First-principles data

PdCu$_2$Zn$_2$ (space group R$\bar{3}$m), fixed PdAu$_2$Zn$_2$ cell by DFT-r2SCAN -> mean density of states in a window of roughly ±0.2 eV centred on E$_F$ 0.265 states/eV per atom
MgSc3O (space group Cmmm) by BEEF-vdW -> mean density of states in a window of roughly ±0.2 eV centred on E$_F$ 0.642 states/eV per atom
AuPd$_2$NiSn$_2$ (space group P3m1) by DFT-r2SCAN -> mean density of states in a window of roughly ±0.2 eV centred on E$_F$ 0.335 states/eV per atom
NbRh$_2$Co (space group Ama2) by AM05 -> mean density of states in a window of roughly ±0.2 eV centred on E$_F$ 0.778 states/eV per atom
Hf$_2$Ni$_2$Au (space group P4/mbm) by SG4 -> mean density of states in a window of roughly ±0.2 eV centred on E$_F$ 0.537 states/eV per atom
HfZr4CN4 (space group R3m) by DFT-PBEsol -> mean density of states in a window of roughly ±0.2 eV centred on E$_F$ 0.308 states/eV per atom
CdSc$_4$Ir$_2$ (space group R$\bar{3}$m) by optB86b-vdW -> mean density of states in a window of roughly ±0.2 eV centred on E$_F$ 0.716 states/eV per atom
Zn3Al4Ga (space group R-3m), +2.4% shear strain between [1-100] and [11-20] by optB88-vdW -> mean density of states in a window of roughly ±0.2 eV centred on E$_F$ 0.338 states/eV per atom, E$_{strain}$ 0.833 meV atom⁻¹, shear stress 0.551 GPa
ordered Sn$_{0.5}$Ge$_{0.5}$ (space group C2/m), (001)-plane biaxial strain: +1.6%, cell clamped out of plane by DFT-PBEsol -> mean density of states in a window of roughly ±0.2 eV centred on E$_F$ 0.054 states/eV per atom, E$_{strain}$ 4.986 meV atom⁻¹, average of the two in-plane principal stresses (tension taken as positive) 1.820 GPa
Sc5Sb4Te (space group I4/m) by HSEsol -> mean density of states in a window of roughly ±0.2 eV centred on E$_F$ 0.206 states/eV per atom
TaMnNi5Rh (space group Pmmm), -0.8% uniaxial strain along [010] by vdW-DF-C09 -> mean density of states in a window of roughly ±0.2 eV centred on E$_F$ 0.814 states/eV per atom, spin polarization near the Fermi level 2.98 %, maximum site-projected spin moment 3.275 Bohr magnetons
CuF2 (space group P42/mnm) by DFT-PBEsol -> mean density of states in a window of roughly ±0.2 eV centred on E$_F$ 1.067 states/eV per atom
YSn$_3$ (space group Cmcm), under an applied pressure of 2 GPa by r2SCAN+SOC -> mean density of states in a window of roughly ±0.2 eV centred on E$_F$ 0.357 states/eV per atom
CrCo$_2$Sn (space group Fm$\bar{3}$m) by HLE17 -> mean density of states in a window of roughly ±0.2 eV centred on E$_F$ 0.684 states/eV per atom, ⟨v$_F$⟩ 2.918 10⁵ m/s, spin polarization near the Fermi level 18.76 %, maximum site-projected spin moment 3.435 Bohr magnetons
V8Ag (space group I4/mmm) by DFT-r2SCAN -> mean density of states in a window of roughly ±0.2 eV centred on E$_F$ 1.031 states/eV per atom
Pb$_2$SiC (space group R3m), under an applied pressure of 0.5 GPa by DFT-PBEsol -> mean density of states in a window of roughly ±0.2 eV centred on E$_F$ 0.304 states/eV per atom